First-principles data

* FeIn2Se4 (iron indium selenide) (I-42m), (1 0 1)-oriented surface, film 5.1 angstroms in thickness: r2SCAN (remark: doubtful) EA 4.59 eV
* HgInAsSe (R3m), indium-site titanium, 1 of 7 replaced: PBEsol+SOC total magnetization of the cell 0.918 μ_B, maximum local spin moment 0.663 μ_B, maximum absolute site-resolved orbital moment m_orb 0.018 μ_B